[r2SCAN meta-GGA] Y4InGaO in Cmcm: principal EFG component V_zz at the In site = -3.63 ×10²¹ V/m², electric field gradient asymmetry η at the indium nucleus = 0.46, In quadrupolar coupling constant C_Q (absolute value) = 67.8 MHz, highest zero-field quadrupole resonance frequency of the In nuclei = 11.1 MHz, principal EFG component V_zz at the Ga site = -3.20 ×10²¹ V/m², electric field gradient asymmetry η at the gallium nucleus = 0.43
[r2SCAN+rVV10] KZnScCl6 in P-31c: principal EFG component V_zz at the Cl site = -6.37 ×10²¹ V/m², electric field gradient asymmetry η at the chlorine nucleus = 0.52, Cl quadrupolar coupling constant C_Q (absolute value) = 12.6 MHz, highest zero-field quadrupole resonance frequency of the Cl nuclei = 6.57 MHz